First-principles data

With GW (G₀W₀@HSE06), we obtain for rhombohedral Al2Ca2Ge2Te in R-3m (start: HSE06) a calculated bandgap of 0.6 eV.